Formula  Symmetry  Case  Functional  Remark  Result
V_O defect in the vicinity of the interface between HfO$_{2}$ and the Ga-terminated (001) surface of GaAs  -  0.4 Å into the amorphous HfO2 from interface 2, the lower cation-terminated (001) face of GaAs against HfO2, at a site bonded to 2 Ga + 1 Hf  DFT-HSE06  one site in one model  net spin moment (charge state +1) 1 μB; shortest distance across the vacancy, Ga-Hf (charge state +1) 3.28 Å; largest Hirshfeld spin of one atom, on Ga (charge state +1) 0.28 μB
wurtzite ZnO with aluminum substituted on 4.17% of cation sites and a compensating cation-vacancy concentration of 2.08% of cation sites  -  stress-free, one quasi-random Zn45Al2O48 cell, single domain  DFT-r2SCAN  not checked against measurements  piezoelectric constant e33 1.29 C/m²; piezoelectric constant e31 -0.59 C/m²; piezoelectric constant e15 -0.49 C/m²; piezoelectric constant e31,f of a clamped film -1.23 C/m²
bare Ge(100), with buckled dimers (p(2×2))  -  reaction ZnEt2 → ZnEt* + Et* (dissociative adsorption), 1.28 nm² cell  RPBE//r2SCAN+rVV10  not checked against measurements  adsorption energy before reaction (negative if bound) 0.42 eV; reaction energy (from the separated reactants to the product) -1.01 eV; reaction energy (from the separated reactants to the product, at the best site found) -1.09 eV
corundum (alumina)  -  Si$_{Al}$-Hf$_{Al}$ complex, charge 0, atom: Si with 3 O at 1.72 Å, part of the defect  PBEsol ΔSCF on r2SCAN geometries  such values missed their lab check; the frozen core may make Si's shifts 10 to 20% too large  core-level Si 2p binding-energy shift (relative to Si on Al's site at charge +1) -2.81 eV
intermediate 1 in the scission of the Hf-O bond of HfO$_{2}$ (cluster model Hf(OH)$_{3}$-OHf(OH)$_{3}$) by HF in an aqueous medium  -  no further explicit waters, etchant at 1 mol/L, a path on which the metal first binds the new group; at this point: with the bond whole and a new group other than water on the metal  ωB97M-V/SMD//B3LYP-D4  -  Hf-O Wiberg bond order (bond to the leaving group) 0.82; intrinsic atomic orbital charge on the central Hf 1.84 e; intrinsic atomic orbital charge on the leaving O -0.86 e; Hf-F Wiberg bond order (new bond) 0.69
otherwise H-covered Si(111)  -  band of the bend of SiH bonded to three Si (4 modes per cell) at the reacting site after the step B2H6(g) → BH3* + BH3(g) (at two neighbouring top atoms (bare Si and bare Si)), 1.2 nm² cell  rev-vdW-DF2  the product may have lower forms  harmonic wavenumber (intensity-weighted mean) 598 cm-1
clean TiN(100)  -  Cl atom (in CH3Cl2Si; bonded to Si, and to Ti of the surface; one of 2 alike) of reacted SiMeCl3 (split into CH3Cl2Si (on Ti) and Cl (on Ti)), coverage 0.86 per nm²  r2SCAN on r2SCAN+rVV10 geometries  other products may be lower  Bader charge of Cl (ground state) -0.76 e; Bader charge of Cl (with the core hole, counting its charge) -0.07 e; adsorbate's gain of Bader electrons with the core hole (which overstates the charge transfer) 0.45; range of the initial-state Cl 2p3/2 shifts over the like atoms (highest less lowest) 0.06 eV
InGaZnO$_{4}$:B (R3m, 11.1% substitution on the Ga site, [B] = 1.4×10²¹ cm⁻³)  -  crystal with Ga and Zn in separate layers, periodic array of neutral dopants, at the undoped r2SCAN lattice, site symmetry m, no spin-orbit coupling  DFT-r2SCAN  not checked against measurements; another form is close in energy, and other methods may prefer it; the valence band edge is ill-defined  computed mean energy of the impurity band in the gap (above the valence band edge) 0.20 eV; computed bottom of the impurity band in the gap (above the valence band edge) 0.11 eV; computed top of the impurity band in the gap (above the valence band edge) 0.30 eV; filling of the impurity band in the gap 100 %; share on B of the impurity band in the gap 0.0 %; share on B's neighbors of the impurity band in the gap 30 %
reaction of Pt(CH$_{3}$O)$_{2}$F$_{4}$ with CH$_{3}$OH to form Pt(CH$_{3}$O)$_{3}$F$_{3}$ and HF in the gas phase  -  -  transition-state theory with Eckart tunneling on PBE0-D3(BJ)//ωB97X-D3(BJ)  the same calculation in ωB97M-V missed its lab check on rates; strong spin-orbit coupling is left out  log10 of the rate constant in cm³ molecule⁻¹ s⁻¹ (100 °C, high-pressure limit) -22.5; log10 of the rate constant in cm³ molecule⁻¹ s⁻¹ (200 °C, high-pressure limit) -20.6; log10 of the rate constant in cm³ molecule⁻¹ s⁻¹ (300 °C, high-pressure limit) -19.4; log10 of the rate constant in cm³ molecule⁻¹ s⁻¹ (400 °C, high-pressure limit) -18.5
Ir(111), with a quarter layer of O in fcc hollows (2×2)  -  band of the bend of OH bonded to two Ir (the higher in wavenumber of 2 such; one mode per cell) at the reacting site after the step Ru(EtCp)2 → C14H17Ru* + H* (Ru(EtCp)2 dissociates at a C-H bond of an ethyl's CH3), 1.0 nm² cell  rev-vdW-DF2  such values missed their lab check in r2SCAN+rVV10; the product may have lower forms  harmonic wavenumber 730 cm-1
amorphous In-Ga-Zn oxide (In:Ga:Zn = 3:2:1)  -  O atom (bonded to 1 Ga and 3 Zn; 3.85 Å from the defect) at interstitial H (charge +1; as a hydroxyl; nearest metals Ga at 2.2 Å, Ga at 2.4 Å, Zn at 2.5 Å, In at 3.0 Å and In at 3.0 Å)  HSE06 on r2SCAN geometries  such values missed their lab check; a learned potential made the glass  quadrupole coupling C_Q of ¹⁷O -2.33 MHz
4H-silicon carbide  -  silicon-site vanadium paired with carbon-site fluorine, 4H polytype, charge +2, spin 1, on the hexagonal site of C and the quasi-cubic site of Si, about C1 symmetry, nucleus: Si with 4 C at 1.87 to 1.90 Å, 3.14 Å from the atom with the most spin, mean of 2 alike  r2SCAN on HSE06 geometries  the isotropic part lacks core polarization  isotropic ²⁹Si hyperfine coupling a -18.5 MHz; axial ²⁹Si hyperfine coupling b (A∥ = a + 2b) -1.28 MHz
F on O's site in amorphous In-Ga-Zn oxide (In:Ga:Zn = 1:4:1)  -  at an O site originally bonded to Ga at 1.82 Å, Ga at 2.03 Å, Ga at 2.18 Å, In at 2.34 Å  HISS  a learned potential made the glass; not checked against measurements; one site in one model  reaction energy of filling the O vacancy (negative if favourable) (from ½F2, charge 0 when empty and +1 when filled, Fermi level at the conduction band minimum) -4.18 eV; reaction energy of filling the O vacancy (negative if favourable) (from ½F2, charge +2 when empty and +1 when filled, Fermi level at the conduction band minimum) -5.51 eV
amorphous 10:1:1 indium-gallium-zinc oxide  -  O atom (neighbours Zn at 1.96 Å (which has 5 O), In at 2.11 Å (6 O), In at 2.13 Å (3 O); 3.06 Å from the defect) at an O vacancy with one H 3.6 Å away (charge -1; as H on metal; the missing O was bonded to 3 In and 1 Zn; the metals nearest to the vacant site are In at 1.7 Å, In at 2.0 Å, In at 2.3 Å, In at 3.5 Å and In at 3.9 Å)  HSE06 on r2SCAN geometries  such values missed their lab check; a learned potential made the glass; it may ionize in a larger cell; metals trap two of the electrons, and in HSE06 such forms are almost never as stable as charge +1  quadrupole coupling C_Q of ¹⁷O 4.76 MHz; field-gradient asymmetry η 0.79
amorphous hydrogenated silicon carbide (a-SiC:H) containing 42 at.% hydrogen (Si$_{40}$C$_{44}$H$_{60}$ model)  -  reaction Si-CH3 + HBr → Si-Br + CH4 of one molecule with one Si-CH3 bond, at one 1.89 Å bond picked as typical, with the attacked Si bonded to 4 C, and the leaving C to 3 H and 1 Si at angles of 111°, 111° and 112° to the bond, in the product  r2SCAN+rVV10  the glass is a bond-switching model  distance from the attacked Si to the molecule's Br 2.28 Å
gaseous TiCp(OMe)3  -  name: (cyclopentadienyl)trimethoxotitanium  G0W0@ωB97X-D3(BJ)//ωB97X-D3(BJ)  not checked against measurements  binding energy of occupied level 7 (counted from the highest, with levels of like energy grouped) 13.4 eV; binding energy of occupied level 8 (counted from the highest, with levels of like energy grouped) 13.9 eV; binding energy of occupied level 9 (counted from the highest, with levels of like energy grouped) 14.5 eV; binding energy of occupied level 10 (counted from the highest, with levels of like energy grouped) 14.9 eV; binding energy of occupied level 11 (counted from the highest, with levels of like energy grouped) 15.0 eV; binding energy of occupied level 12 (counted from the highest, with levels of like energy grouped) 15.2 eV
wurtzite aluminum nitride  P6$_{3}$mc  V$_{N}$-Ge$_{Al}$ complex, net spin 0 μB at charge +2 and 1 μB at charge +1  DFT-r2SCAN  this method missed its lab check  transition level above valence band (+2/+1) 2.36 eV; transition level below conduction band (+2/+1) 2.55 eV
(001)-oriented monoclinic HfO$_{2}$ after surface hydroxylation (7.6 × 10¹⁴ OH/cm² in bridging sites)  -  C atom (in C7H12HfNO; bonded to H, 2 C and Hf; one of 5 alike) of the adsorbed product of the step O-Hf(C5H5)(NMe2)2* + H2O → O-Hf(C5H5)(NMe2)(OH)* + HNMe2 (earlier: HfCp(NMe2)3 binds at O-H and loses NMe2 as HNMe2), coverage 0.95 per nm²  PBEsol ΔSCF on r2SCAN+rVV10 geometries  its lab check passed, but had no case like this; the product may have lower forms  core-level C 1s binding energy (from the vacuum level of the adsorbate-free surface, calibrated to one measured line) 289.95 eV
clean Ti(0001) single-crystal surface  -  ordered monolayer of the thiol C18H38S (R-SH → RS* + ½ H2, R = octadecyl)  BEEF-vdW on rev-vdW-DF2 geometries  this kind of calculation missed its lab check; r2SCAN+rVV10's magnetism here may be an artefact; at one density or more, without spin, though the layer may be magnetic  packing density with the lowest energy per molecule (out of 3.85, 4.49 and 5.39) 4.49 molecules/nm²
gaseous HfMeF  -  name: fluoro(methyl)hafnium  binary-encounter-Bethe (BEB) theory on G0W0 levels//ωB97X-D3(BJ)  not checked against measurements; the spin-orbit correction may lower a closed shell slightly too much  peak total electron-impact ionization cross section 10.0 Å²; electron energy at the peak of the ionization cross section 67 eV
reaction Co(Me-amd)2(g) → Co(s) + 2 C2H4(g) + 4 HCN(g) + 3 H2(g)  -  Me-amd: N,N'-dimethylacetamidinate  optB88-vdW//rev-vdW-DF2  this method missed its lab check, putting depositions too far uphill  electronic reaction energy 6.65 eV; reaction free energy with each gas at 1 bar (200 °C) 0.20 eV; reaction free energy with each gas at 1 bar (300 °C) -0.92 eV; reaction free energy with each gas at 1 bar (400 °C) -2.04 eV
hexagonal gallium nitride  -  Ta$_{Ga}$ center, charge +1, spin 1/2, about Cs symmetry  r2SCAN on HSE06 geometries  -  net spin on all the Ga atoms 0.13 electrons; net spin on all the N atoms 0.21 electrons; net spin on all the Ta atoms 0.66 electrons
bare wurtzite ZnO(10-10)  -  surface O atom (bonded to Zn, and to W of the adsorbate; 2.0 Å above the adsorbate-free surface's top heavy atom) beside the adsorbed product of the step WF5* → WF4* + F* (earlier: WF6 dissociates at its bond to F), coverage 0.75 per nm²  HSE06 ΔSCF on r2SCAN+rVV10 geometries  its lab check passed, but had no case like this; the product may have lower forms; less sure, as electrons probably drifted into a level that the hole pulls down  core-level O 1s binding energy (from the vacuum level of the adsorbate-free surface, calibrated to one measured line) 537.06 eV; core-level O 1s binding-energy shift (relative to the substrate's own line) 1.68 eV
Cu-site W at the symmetric tilt grain boundary with (112) boundary plane and [1-10] tilt axis in θ-CuAl$_{2}$  -  one solute atom per 0.83 nm²  DFT-r2SCAN  not checked against measurements  segregation energy from a substitutional site in bulk CuAl2 (negative if bound) (most stable site) -1.02 eV